Calculated properties

Q: What does PBE0 give for monoclinic Li3BaCaPN4 (space group P2_1)?
A: The calculated VBM–CBM gap is 3.89 eV.

Task: estimate the r²SCAN result for trigonal Li18Zr9AsN17 (space group P3m1).
Answer: rigidity modulus 100 GPa and elastic modulus (E) 236 GPa

Q: What does r2SCAN+D4 give for Sb4As2Te3 (space group P-3m1)?
A: The average surface energy γ_avg of the Wulff particle is 0.26 J m⁻², the largest {hkl} Wulff area fraction is 52 %, the flatness of the minimum-surface-energy crystal shape is 1.8, the elongation of the equilibrium crystal shape is 1, the equilibrium crystal shape (ECS) sphericity Ψ is 0.80 and the formation energy E_f of 5 nm NPs is 0.035 eV per atom.

Q: What does r²SCAN give for the (0001) hexagonal Sr3Yb2As3 surface (space group P6_3/mcm) (remark: on (0001), with the saddle 0.02 eV below the gas)?
A: The dissociative adsorption barrier of gas-phase NH3 (r2SCAN) is 0.00 eV.

Q: What does r2SCAN+U give for tetragonal WMo2O6 (space group P4_2/mnm)?
A: The elongation of the equilibrium crystal shape is 1.17, the flatness of the minimum-surface-energy crystal shape is 1, the average surface energy γ_avg of the Wulff particle is 1.57 J m⁻², the formation energy E_f of 5 nm NPs is -1.958 eV per atom and the equilibrium crystal shape (ECS) sphericity Ψ is 0.96.

Task: estimate the an estimate of Ce³⁺'s light (r2SCAN+U ΔSCF and a learned potential's force constants, scaled to measurement) result for orthorhombic Sr3Lu(BO3)3 (space group Cmc2_1) (remark: in a strongly distorted host).
Answer: predicted energy of the 5d–4f luminescence of Ce³⁺ 2.70 eV

Task: estimate the r²SCAN result for orthorhombic Cr3MnFe4Al8Si8 (space group Cmm2).
Answer: volume 12.1 A^3/atom

Q: What does HSEsol give for monoclinic Mg17Zn5Ga2Se24 (space group Pm)?
A: The formation enthalpy is -1.18 eV per atom.

Task: estimate the r²SCAN result for monoclinic Fe7Ga3 (space group C2/m).
Answer: volume 12.4 A^3/atom

Task: estimate the r2SCANh result for monoclinic BaLu2Hf4S12 (space group C2/m).
Answer: total magnetic moment per atom 0.00 μB/atom

Q: What does r²SCAN give for the (0001) trigonal Ti2Re surface (space group P-3m1)?
A: The work function φ is 3.58 eV.

Task: estimate the PBEsol result for monoclinic CsHf12C3N12 (space group C2/m).
Answer: bulk elastic modulus 95 GPa